Computed values

When SiCl(CH3)2* → Si(CH3)2* + Cl* on Ni(111) is calculated with harmonic transition-state theory on optB88-vdW//rev-vdW-DF2 (remark: the same calculation in rev-vdW-DF2 missed its lab check on barriers), the log10(k1/s⁻¹), forward step, T = 200 °C is 11.7, the log10(k1/s⁻¹), forward step, T = 300 °C is 11.9, the log10(k1/s⁻¹), forward step, T = 400 °C is 11.9 and the lg(k_rev/s⁻¹) at 300 °C, site-normalised, unit coverages is 8.6.
We ran RPBE//r2SCAN+rVV10 on the reaction Al* + 3 F* + N2H4(g) → Al vacancy + AlF3(N2H4)(g) at a top Al atom (originally bonded to 5 F) on fivefold-coordinated site on the α-AlF3 (01-12) surface (1.92 nm² cell) (remark: not checked against measurements) and found that its energy of the overall reaction per atom removed is 1.78 eV.